Calculated properties

compound & space group & functional & total magnetic moment per atom [μ_B/atom] \\
\hline
orthorhombic C$_{2}$I & Pmma & r2SCAN & 0.00 \\
tetragonal SnInLiTe$_{4}$ & I-4 & r2SCAN+rVV10 & 0.00 \\